{"formula": "La₅In₂Bi", "sg": "I4/mcm", "xc": "DFT (r2SCAN)", "average volume per atom [A^3/atom]": 33.6}
{"formula": "Sr2Mg3F10", "sg": "C2/m", "xc": "DFT (r2SCAN)", "average volume per atom [A^3/atom]": 12.2}
{"formula": "Ta₂Ni₂Ga", "sg": "Cmmm", "xc": "DFT (r2SCAN)", "average volume per atom [A^3/atom]": 14.1}
{"formula": "Hf₂MnAg", "sg": "P4/mmm", "xc": "DFT (r2SCAN)", "average volume per atom [A^3/atom]": 17.6}
{"formula": "YRuGa₄", "sg": "P2₁/m", "xc": "DFT (r2SCAN)", "average volume per atom [A^3/atom]": 17.6}
{"formula": "Ac₂GeI₂", "sg": "P-3m1", "xc": "r²SCAN+rVV10", "average volume per atom [A^3/atom]": 41.4}
{"formula": "TaNi₉Ga₂", "sg": "P4/mmm", "xc": "DFT (r2SCAN)", "average volume per atom [A^3/atom]": 11.4}
{"formula": "RbK₂ZnH₅", "sg": "I4/mcm", "xc": "DFT (r2SCAN)", "average volume per atom [A^3/atom]": 17.9}